| crystal | symmetry | case | functional | remark | result |
|---|---|---|---|---|---|
| Mo(NO)* → Mo* + NO* on the Mo(110) surface | - | - | harmonic transition-state theory on optB88-vdW//rev-vdW-DF2 | the same calculation in rev-vdW-DF2 missed its lab check on barriers; a ligand is bound by another atom than usual | log10 of the forward rate constant in s⁻¹ at 200 °C 7.4; log10 of the forward rate constant in s⁻¹ at 300 °C 8.4; log10 of the forward rate constant in s⁻¹ at 400 °C 9.1 |
| C–O cleavage step CO(ad) → C(ad) + O(ad) on Ru(10-15) initially covered with 14.8 × 10¹⁴ O atoms per cm² | - | lateral cell area: 1.35 nm² | optB88-vdW//rev-vdW-DF2 | not checked against measurements; the surface itself rearranges; the layer rearranges into a higher form than its reference, and a lower one may exist; the search may have missed a lower arrangement of the layer | reaction energy relative to isolated adsorbed species, without coadsorbate interactions 2.39 eV |
| non-crystalline In–Ga–Zn oxide with [In]:[Ga]:[Zn] = 1:3:2 | - | O atom (bonded to 1 In, 1 Ga and 1 Zn; 2.75 Å from the defect) at interstitial H (charge -1; as a hydroxyl; nearest metals Zn at 2.2 Å, Ga at 2.5 Å, Ga at 2.7 Å, In at 2.8 Å and Ga at 3.0 Å) | r2SCAN meta-GGA | not checked against measurements; a learned potential made the glass; it may ionize in a larger cell; metals trap two of the electrons, and in HSE06 such forms are almost never as stable as charge +1; includes a lasting rearrangement of the glass; without the cell's charged background, about 0.2 eV higher per unit of positive charge; with the core hole its sign may differ | initial-state O 1s core-level binding energy shift relative to the O average in the defect-free film -0.40 eV; initial-state chemical shift of the O 1s XPS binding energy from the same atom's defect-free value -0.12 eV |
| dissociative (e,2e) reaction of gas-phase WO₂S leading to neutral WO₂ and the S⁺ ion | - | - | r2SCAN-D4//ωB97X-D3(BJ) | not checked against measurements | thermochemical threshold Eth(0 K) 15.01 eV |
| diamond cubic Si | Fd-3m | Pd on Si's site, charge -1, spin 1/2, about C1 symmetry, nucleus: Si with 3 Si at 2.34 to 2.38 Å and 1 Pd at 2.36 Å, 2.36 Å from the atom with the most spin | HSE06 hybrid DFT | not the lowest state that a search found; the ground state is unsure; rough, as it's sensitive to the k-mesh; the isotropic part lacks core polarization | ²⁹Si HFC Axx (principal value of smallest magnitude) -112 MHz; intermediate-magnitude principal value of the ²⁹Si hyperfine tensor -114 MHz; largest-magnitude principal value of the ²⁹Si hyperfine tensor -164 MHz |
| amorphous InGaZnO4 with 6.9 OH per nm² | - | N atom (bonded to 2 C and Ta; accepting an H bond from O; one of 2 alike) of intact adsorbed Ta(NMe2)5, coverage 0.86 per nm² | HSE06 ΔSCF on r2SCAN+rVV10 geometries | its lab check passed, but had no case like this; one small patch, and a learned potential made the glass; the surface is metastable, as it has a lower form; at best metastable, as a reacted form is lower | BE(N 1s) relative to E_vac of the surface prior to adsorption (single-line experimental calibration) 402.92 eV |
| monoclinic (P21/c) HfO2 | - | clamped to the polar phase's (111) plane at 0% biaxial strain, in its own lowest orientation | DFT (PBEsol) | not checked against measurements; the monoclinic phase is strongly distorted | short lattice constant of the pseudocubic cell 5.052 Å; intermediate pseudocubic lattice constant 5.159 Å; length of the longest pseudocubic cell edge 5.387 Å |
| a 4-atom Ti cluster on monolayer WS2 | - | lowest form found, unreacted with the surface | rev-vdW-DF2 | the same calculation in r2SCAN+rVV10 missed its lab check; rests on an intact structure that is metastable against reacting with the surface | dissociation energy for loss of one atom as an isolated adatom 1.13 eV; E_frag (2 + 2 atoms, fragments adsorbed) 2.85 eV |
| gas-phase dissociative electron attachment e⁻ + Mo(MeCp)2 → Mo(MeCp)⁻ + MeCp | - | - | ωB97M-V//ωB97X-D3(BJ) | not checked against measurements | thermochemical threshold Eth(0 K) 4.56 eV |
| boron nitride | F-43m, No. 216 | magnesium dopant on a boron site (Mg(B)), defect charge of -1 | HSE06 (partly with r2SCAN force constants) + T-matrix | not checked against measurements; the defect's scattering is probably a little low; a weak resonance can come from the cell's size | phonon frequency at the scattering resonance 9.3 THz |
| isolated system of one neutral boron atom and one neutral palladium atom | - | lowest electronic state found, head-on collision, vs. center-of-mass energy | scalar-relativistic LDA | not checked against measurements | closest-approach distance at 1 eV 1.284 Å; closest-approach distance at 3 eV 1.239 Å; closest-approach distance at 10 eV 1.132 Å; closest-approach distance at 30 eV 0.980 Å; closest-approach distance at 100 eV 0.782 Å; closest-approach distance at 300 eV 0.586 Å |
| B-tantalum pentoxide | C2/c, No. 15 | chromium at an interstitial site (Crᵢ) | r2SCAN with HSE06 band edges | a lower state may be missing; less sure for a partly filled d or f shell; an unsure finite-size correction; the host's gap is unsure | transition level (5+/4+) above Ev 1.06 eV; transition level (5+/4+) below Ec 3.68 eV; transition level (4+/3+) above Ev 1.50 eV; transition level (4+/3+) below Ec 3.24 eV |